DFT results

(11-20) Ba3SrPt3 surface (R-3, rhombohedral), 9.3 Å film | rev-vdW-DF2 | workfunction 2.70 eV
Au3Ag (I4/mmm), (100) surface, 8.1 Å film | PBEsol | workfunction 4.96 eV
ReOF2, neutral Re vacancy in a sheet, 32-atom cell | r2SCAN (remark: doubtful) | workfunction 7.21 eV
(110) NbO-type WN surface, 9.6 Å film | PBEsol | workfunction 3.70 eV; vs observed: WN (phase not stated): work function 5 eV